Simulation summary

Crystal, Space group, Case, Method, Calculated smallest direct gap [eV], measured
SnO, Pca21, at 6 GPa, DFT-HSE06, 2.095, SnO (P4/nmm) at ambient pressure: smallest direct gap 2.27 eV
monoclinic MgP4, P21/c, external pressure of 5 GPa, M06-HF, 5.079, -
ZnCd2Al2Te6, P1, -, HISS, 2.576, -
tetragonal AlGaSc3N5, I4mm, -, DFT-PBEsol, 0.247, -
tetragonal Al2InP2As, I-4m2, -, DFT-HSE06, 2.506, -
Ba2ZrGeO6, Fm-3m, -, DFT-HSE06, 5.644, -
rhombohedral Al7P2As3Sb2, R3m, "(10-10) biaxial strain, ε = -3%", r²SCAN+D3(BJ), 0.707, -
orthorhombic Cd2MgS2Se, Imm2, -, MS-PBEl, 1.819, -